Simulation summary

Compound & System & Functional & Remark & Result \\
\hline
amorphous In-Zn oxide (In:Zn = 1:2) & O atom (bonded to 3 In; 3.25 Å from the defect) at interstitial H (charge -1; as a hydroxyl; nearest metals In at 2.5 Å, In at 2.6 Å, In at 2.8 Å, In at 2.9 Å and In at 3.3 Å) & DFT-r2SCAN & such values missed their lab check; a learned potential made the glass; metals trap two of the electrons, and in HSE06 such forms are almost never as stable as charge +1; includes a lasting rearrangement of the glass & C_Q(¹⁷O) 4.95 MHz; quadrupolar asymmetry parameter η$_Q$ 0.23 \\
amorphous In-Ga-Zn oxide (In:Ga:Zn = 1:4:1) & O atom (bonded to 2 Ga and 2 Zn; 3.41 Å from the defect) at interstitial H (charge +1; as a hydroxyl; nearest metals Ga at 2.4 Å, Ga at 2.4 Å, Zn at 2.4 Å, Ga at 2.8 Å and Zn at 3.1 Å) & DFT-r2SCAN & such values missed their lab check; a learned potential made the glass & C_Q(¹⁷O) 4.19 MHz; quadrupolar asymmetry parameter η$_Q$ 0.06 \\
amorphous In-Zn mixed oxide with a molar In-to-Zn ratio of 1:3 & O atom (bonded to 2 In and 2 Zn; 2.19 Å from the defect) at an O vacancy (charge +2; the missing O was bonded to 1 In and 2 Zn; nearest metals Zn at 2.2 Å, In at 2.2 Å, Zn at 2.2 Å, Zn at 2.5 Å and Zn at 2.8 Å) & HSE06 on r2SCAN geometries & such values missed their lab check; a learned potential made the glass & C_Q(¹⁷O) 2.31 MHz \\
Ga$_2$O$_3$ with an amorphous structure & O atom (bonded to 4 Ga at 1.86 to 2.34 Å), quenched sample no. 5, free of defects & LAK on r2SCAN geometries & such values missed their lab check; a learned potential made the glass & C_Q(¹⁷O) -2.44 MHz \\
amorphous In-Ga mixed oxide with a molar In-to-Ga ratio of 1:5 & O atom (bonded to 3 Ga at 1.81 to 2.01 Å), quenched sample no. 8, free of defects & r2SCAN with semicore states & such values missed their lab check; a learned potential made the glass & C_Q(¹⁷O) 5.18 MHz \\
amorphous In-Ga mixed oxide with a molar In-to-Ga ratio of 1:2 & O atom (bonded to 2 In and 1 Ga; 3.94 Å from the defect) at interstitial H (charge -1; as H on metal; nearest metals In at 1.9 Å, In at 2.0 Å, Ga at 3.2 Å, Ga at 3.2 Å and In at 3.5 Å) & HSE06 on r2SCAN geometries & such values missed their lab check; a learned potential made the glass; usually not the lowest form at this charge; includes a lasting rearrangement of the glass & C_Q(¹⁷O) 5.89 MHz \\
amorphous Ga-Zn mixed oxide with a molar Ga-to-Zn ratio of 1:1 & O atom (bonded to 2 Ga and 1 Zn; 3.88 Å from the defect) at an O vacancy holding one H (charge -1; as H on metal; the missing O was bonded to 1 Ga and 3 Zn; nearest metals Zn at 1.7 Å, Zn at 1.9 Å, Ga at 2.2 Å, Zn at 2.6 Å and Ga at 3.2 Å) & DFT-r2SCAN & such values missed their lab check; a learned potential made the glass; metals trap two of the electrons & C_Q(¹⁷O) -3.91 MHz; quadrupolar asymmetry parameter η$_Q$ 0.79 \\
amorphous InGaZnO4 & O atom (bonded to 2 In, 1 Ga and 1 Zn; 3.65 Å from the defect) at an O vacancy holding one H (charge -1; as H on metal; the missing O was bonded to 1 In, 1 Ga and 1 Zn; nearest metals Ga at 1.7 Å, Zn at 1.7 Å, In at 2.4 Å, Ga at 2.6 Å and In at 2.9 Å) & HSE06 on r2SCAN geometries & such values missed their lab check; a learned potential made the glass; it may ionize in a larger cell; metals trap two of the electrons, and in HSE06 such forms are almost never as stable as charge +1 & C_Q(¹⁷O) 1.49 MHz \\
amorphous In-Ga-Zn-O (In:Ga:Zn = 2:3:1) & O atom (bonded to 1 In and 2 Ga at 1.84 to 2.15 Å) (the lower in coupling of 2 such), quenched sample no. 7, free of defects & r2SCAN with semicore states & such values missed their lab check; a learned potential made the glass & C_Q(¹⁷O) 4.35 MHz \\
amorphous Ga-Zn oxide (Ga:Zn = 1:2) & O atom (neighbours Ga at 1.85 Å (which has 5 O), Zn at 1.89 Å (4 O), Ga at 1.90 Å (5 O); 3.61 Å from the defect) at interstitial H (charge -1; as H on metal; nearest metals Zn at 1.7 Å, Ga at 1.7 Å, Zn at 2.7 Å, Zn at 3.0 Å and Zn at 3.1 Å) & HSE06 on r2SCAN geometries & such values missed their lab check; a learned potential made the glass; usually not the lowest form at this charge & C_Q(¹⁷O) 4.01 MHz; quadrupolar asymmetry parameter η$_Q$ 0.69 \\
amorphous In-Ga mixed oxide with a molar In-to-Ga ratio of 2:1 & O atom (bonded to 2 In and 1 Ga; 3.48 Å from the defect) at interstitial H (charge +1; as a hydroxyl; nearest metals In at 2.6 Å, In at 2.8 Å, In at 2.8 Å, Ga at 3.3 Å and In at 3.6 Å) & DFT-r2SCAN & such values missed their lab check; a learned potential made the glass & C_Q(¹⁷O) 4.99 MHz; quadrupolar asymmetry parameter η$_Q$ 0.36 \\
amorphous Ga-Zn mixed oxide with a molar Ga-to-Zn ratio of 2:1 & O atom (of a hydroxyl; neighbours Ga at 1.91 Å (which has 5 O), Zn at 1.94 Å (4 O); H at 0.975 Å; 0.97 Å from the defect) at interstitial H (charge +1; as a hydroxyl; nearest metals Zn at 2.3 Å, Ga at 2.4 Å, Ga at 2.9 Å, Zn at 3.0 Å and Ga at 3.1 Å) & DFT-r2SCAN & such values missed their lab check; a learned potential made the glass; includes a lasting rearrangement of the glass & C_Q(¹⁷O) 7.26 MHz; quadrupolar asymmetry parameter η$_Q$ 0.67 \\